surface reaction H₂O₂(ads) → 2 OH(ads) on Rh(111) with CH₂CHCH₂ preadsorbed at a coverage of 3.0 nm⁻², supercell area of 1.01 nm² by r2SCAN+rVV10//rev-vdW-DF2 (remark: the same calculation in rev-vdW-DF2 missed its lab check on clean surfaces' barriers; the slab's lower magnetic state isn't used; the clean surface's value is doubtful) => energy of the transition state less that on the clean surface, both relative to the gas 0.10 eV
splitting of adsorbed H₂ into 2 adsorbed hydrogen atoms on the iridium (111) surface carrying 2.9 PF₃ species per square nanometer, supercell area of 1.03 nm² by r2SCAN+rVV10//rev-vdW-DF2 (remark: the same calculation in rev-vdW-DF2 missed its lab check on clean surfaces' barriers; a stray imaginary mode, so a lower structure may lie near; the saddle is mainly another motion than the bond's breaking; the clean surface's value is doubtful) => energy of the transition state less that on the clean surface, both relative to the gas 0.00 eV
Ru(acac)3* ⟶ Ru(CH₃C(O)CHC(CH₂)O)(acac)2* + H* over Ru(0001) at a precoverage of 15.7 Si nm⁻², 1.59 nm² cell, acac: acetylacetonate by RPBE//rev-vdW-DF2 (remark: the search may have missed a lower arrangement of the layer; it binds differently on the clean surface; the clean surface's cell may differ in width) => energy of the transition state less that on the clean surface, both relative to the gas 0.26 eV
MoBr₄* + Al* → MoBr₃* + AlBr* over Mo(110) at an Al precoverage of 14.3 per nm², supercell area of 1.12 nm² by RPBE//rev-vdW-DF2 (remark: the clean surface was searched harder than the layer) => energy of the transition state less that on the clean surface, both relative to the gas 2.30 eV